{"formula": "hydroxylated monoclinic HfO2(001), with 7.6 bridging OH per nm²", "case": "C atom (in C7H12HfNO; bonded to H, 2 C and Hf; one of 5 alike) of the adsorbed product of the step O-Hf(C5H5)(NMe2)2* + H2O → O-Hf(C5H5)(NMe2)(OH)* + HNMe2 (earlier: HfCp(NMe2)3 binds at O-H and loses NMe2 as HNMe2), coverage 0.95 per nm²", "xc": "r2SCAN on r2SCAN+rVV10 geometries", "remark": "the product may have lower forms", "initial-state Bader charge of C (no core hole) [e]": -0.17, "net Bader charge of the core-ionized carbon atom, core-hole charge included [e]": -1.27, "adsorbate's uptake of Bader electrons in response to core ionisation (overstates the charge transfer)": 0.18, "range of initial-state C 1s core-level shifts among like atoms (max − min) [eV]": 0.09}
{"formula": "(101)-oriented alpha-cristobalite SiO2 with 4.9 Q3 Si-OH surface sites per nm²", "case": "band of the O-H stretch of weakly hydrogen-bonded OH bonded to Si (the lower in wavenumber of 2 such; 3 modes per cell) at the reacting site before the step O-SiMe3* + Al2Me6 → O-Al2Me5* + SiMe4 (earlier: SiMe3(NMe2) binds at O-H and loses NMe2 as HNMe2), 1.6 nm² cell", "xc": "r2SCAN+rVV10", "remark": "such values missed their lab check in r2SCAN+rVV10; rough for a hydrogen-bonded group", "fundamental frequency in the Morse oscillator model [cm^-1]": 3494}
{"formula": "cubic diamond (C)", "case": "Al-vacancy complex (Al_C–Va_C), charge -2, spin 1/2, about C2h symmetry", "xc": "r2SCAN on HSE06 geometries", "total spin population on the Al atoms [electrons]": 0.02, "total spin population on the C atoms [electrons]": 0.97}
{"formula": "TiSi2O6 glass", "case": "one CO molecule, at one cell's bottleneck, in a ring of 3 Ti, 4 Si and 7 O atoms, centred 1.93 Å from the nearest atom of the undisturbed glass, closest contact C to O 2.40 Å", "xc": "r2SCAN+rVV10", "remark": "a learned potential made the glass", "diffusion jump length λ [Å]": 5.2, "maximum net displacement of a glass atom in the jump over the barrier [Å]": 0.2, "barrier height of that single hop above the higher of its two minima, at coarser numerical settings [eV]": 0.66, "single-hop migration barrier from the deeper site (coarser settings) [eV]": 1.16}
{"formula": "short-circuited Pt(111)/Hf0.5Zr0.5O2(111)/Pt(111) capacitor with the film in the ferroelectric Pca2_1 phase", "case": "6 cation planes thick, ordered alloy, fcc Pt strained to fit the film, abrupt single-domain model, polarization counted from cubic fluorite, with 1 O added for each outermost cation at its top interface, polarized toward the top interface", "xc": "PBEsol with a finer k-mesh on r2SCAN+rVV10 geometries", "remark": "the same calculation in HSE06 missed its lab check; an electrode reconstructed", "electron barrier Φe at the interface with negative bound polarization charge [eV]": 2.30, "Φn (P pointing toward the interface) [eV]": 2.95, "hole barrier height for polarization directed away from the interface [eV]": 1.75, "EF − EV at the interface that the polarisation points towards [eV]": 1.10}
{"formula": "OH/H-terminated Ge(100)-(2×1) (one of each per dimer, all OH on one side of the row)", "case": "etch step (*Ge)2(*GeH)Ge(OH) + H2O(g) → (*Ge)2Ge(OH)2 + *GeH2 (H2O breaking the Ge-Ge dimer bond), at the Ge that starts bonded to O at 1.80, Ge at 2.44, Ge at 2.45 and Ge at 2.51 Å, whose 2.51 Å bond breaks, 1.28 nm² cell", "xc": "transition-state theory on RPBE//r2SCAN+rVV10", "remark": "r2SCAN+rVV10 missed its lab check on barriers", "log₁₀[r(1 Torr, 25 °C)/s⁻¹] for reaction from the gas phase (r per free site)": -16.4, "log₁₀[r(1 Torr, 250 °C)/s⁻¹] for reaction from the gas phase (r per free site)": -8.6, "log₁₀[r(1 Torr, 600 °C)/s⁻¹] for reaction from the gas phase (r per free site)": -4.4, "log10 k (k in s⁻¹, reaction from the adsorbed state, 25 °C)": -10.5, "log10 k (k in s⁻¹, reaction from the adsorbed state, 250 °C)": -1.1}
{"formula": "F-adsorbed GaAs(110) (θ = 5.9 F/nm², initially adsorbate-free surface)", "case": "reaction 1/2 F2(g) → F(surface), 1.35 nm² cell", "xc": "rev-vdW-DF2//r2SCAN+rVV10", "remark": "r2SCAN+rVV10 missed its lab check on metals; a rebuilt layer, which a real surface needn't reach", "average reaction energy from zero to this coverage [eV]": -3.41, "interval-averaged reaction energy (coverage from 4.4/nm² to the current coverage) [eV]": -3.65}
{"formula": "the aqueous cleavage of the Si-O bond of Si(OH)2-O in the ring Si(OH)2O(SiH2O)4 (a cluster model of SiO2) by OH⁻ with N(CH3)4⁺", "case": "3 further explicit waters, etchant at 1 mol/L, its parts already together, associative path", "xc": "B3LYP-D4/C-PCM", "remark": "this method missed its lab check", "free energy rise between the two structures that determine the ωB97M-V barrier (25 °C) [kJ/mol]": 77.5}
{"formula": "AlH3(N(CH3)3) adsorbed on Mo(110) precovered with 3.6 N(CH3)2 per nm²", "case": "1.12 nm² cell", "xc": "optB88-vdW//rev-vdW-DF2", "remark": "the same calculation in rev-vdW-DF2 missed its lab check on clean surfaces; the layer rearranges into a higher form than its reference, and a lower one may exist; it may split as it lands", "chemisorption or physisorption energy (negative if bound) [eV]": -2.20}
{"formula": "amorphous SiBCN with 8% H (modelled as Si28B24N54C8H10)", "case": "reaction B-N + HBr → B-Br + H-N of one molecule with one B-N bond, at one 1.43 Å bond picked as typical, with the attacked B bonded to 2 N and 1 C, and the leaving N to 2 B and 1 Si at angles of 107° and 120° to the bond, in the product", "xc": "r2SCAN+rVV10", "remark": "the glass is a bond-switching model; other bonds change too; the attacked bond doesn't fully break", "net atomic charge on the attacked B (Bader) [e]": 2.02, "atoms-in-molecules (AIM) net charge of the leaving nitrogen [e]": -1.98, "net atomic charge of the molecule's Br from Bader analysis [e]": -0.52, "AIM charge on the hydrogen atom being transferred [e]": 0.44}
{"formula": "amorphous In-Ga-Zn oxide (In:Ga:Zn = 5:1:6)", "case": "Zn atom (bonded to 4 O; 3.28 Å from the defect) at an O vacancy holding one H (charge -1; as H on metal; the missing O was bonded to 4 Zn; nearest metals Zn at 1.8 Å, Zn at 1.9 Å, Zn at 2.1 Å, Zn at 2.1 Å and Ga at 3.5 Å)", "xc": "DFT-r2SCAN", "remark": "such values missed their lab check; a learned potential made the glass; it may ionize in a larger cell; metals trap two of the electrons, and in HSE06 such forms are almost never as stable as charge +1", "⁶⁷Zn NMR quadrupolar coupling parameter C_Q [MHz]": 20.9, "electric-field-gradient (EFG) asymmetry η": 0.17}
{"formula": "beta-Ga2O3", "case": "Ca replacing Ga (Ca_Ga), charge +1, spin 1, on the Ga site with 6 O at a mean 2.00 Å, about C1 symmetry, nucleus: Ga with 4 O at 1.81 to 1.91 Å, 1.91 Å from the atom with the most spin", "xc": "r2SCAN on HSE06 geometries", "⁶⁹Ga quadrupolar coupling constant CQ [MHz]": 33.1, "spin density integrated over the atom's Voronoi cell [electrons]": -0.006}
{"formula": "clean α-Al2O3(0001)", "case": "C atom (bonded to 2 H, N and C; 2.9 Å above the adsorbate-free surface's top heavy atom; one of 4 alike) of intact adsorbed Ta(NtBu)(NEt2)3, coverage 0.73 per nm²", "xc": "PBEsol ΔSCF on r2SCAN+rVV10 geometries", "remark": "not checked against measurements; partly dissociated, with a bond stretched by over 18%", "core-level C 1s binding-energy shift (relative to C bonded to 2 H, N and C in gaseous Ta(NtBu)(NEt2)3, a mean over 6 such atoms) [eV]": -0.49}
{"formula": "Zr(NMe2)4 adsorbed on bare bixbyite In2O3(111)", "case": "coverage 0.56 per nm², intact", "xc": "r2SCAN+rVV10", "energy cost of deforming the surface to its adsorbed geometry [eV]": 0.52, "adsorbate distortion energy [eV]": 1.31, "interaction energy of the strained adsorbate and surface in the distortion/interaction analysis [eV]": -5.29, "dispersion component of the adsorption energy from the nonlocal correlation functional [eV]": -1.05}
{"formula": "ZrSiO4", "sg": "I41/amd", "case": "Zn on Si's site", "xc": "DD-RSH-CAM", "remark": "this charge state isn't settled", "distance between Zn and its nearest neighbor O in the 0 charge state [Å]": 1.82, "Δr(Zn) from the lattice site, q = 0 [Å]": 0.09, "distance between Zn and its nearest neighbor O in the -1 charge state [Å]": 1.83, "Δr(Zn) from the lattice site, q = -1 [Å]": 0.22, "distance between Zn and its nearest neighbor O in the -2 charge state [Å]": 1.87, "Δr(Zn) from the lattice site, q = -2 [Å]": 0.00}
{"formula": "ZrSi2", "sg": "Cmcm", "case": "C bound to the Si vacancy, the lowest of the inequivalent Si sites", "xc": "DFT-r2SCAN", "remark": "not checked against measurements", "log10 of the vacancy concentration per host atom required to trap 50% of the C at 100 °C": -22.3, "log10 of the vacancy concentration per host atom required to trap 50% of the C at 400 °C": -12.9, "log10 of the vacancy concentration per host atom required to trap 50% of the C at 800 °C": -8.5}